Simulation summary

At the DFT-r2SCAN level, IrZn$_{15}$ intermetallic [P$\bar{6}$m2, No. 187] shows a shear modulus of 50 GPa and an E of 130 GPa.

According to r2SCAN+U+rVV10, CrP$_{3}$O$_{9}$ [Cc, No. 9] has a shear modulus of 53 GPa and an E of 128 GPa.

At the DFT-r2SCAN level, the (101) surface of Ni3Pt [Pmmm] shows a surface energy of 1.83 J/m².

According to r2SCAN+rVV10, Zn$_{2}$TeSe [R3m, No. 160] has a donor level depth E$_{C}$ − E$_{D}$ (hydrogenic model) of 17.8 meV, a hydrogenic donor radius of 39.8 Å and an ε$_{static}$ (point-charge screening) of 10.1.

According to DFT-r2SCAN, the barium strontium boride Ba$_{2}$SrB$_{18}$ [P4/mmm, No. 123] has a ρ of 4.04 g/cm3, a decomposition energy (negative if stable) of 2 meV per atom, a cohesive energy E$_{c}$ of 6.10 eV atom⁻¹ and a Fermi-level density of states of 0.01 per eV per atom.

According to DFT-r2SCAN, SrNb2O4 [Pbcm] has a ρ of 5.97 g/cm3, a decomposition energy (negative if stable) of -28 meV per atom and a cohesive energy E$_{c}$ of 6.61 eV atom⁻¹.

At the r2SCAN+U level, the (100) face of vanadium oxide V$_{3}$O$_{7}$ [C2/c, No. 15] (remark: with the H2O split) shows a ΔE$_{ads}$(H$_{2}$O) at a metal/metalloid cation site of -0.65 eV.

At the DFT-HSE06 level, SnFeSbO$_{6}$ [P$\bar{3}$1c, No. 163] shows a formation energy per atom of -1.48 eV atom⁻¹.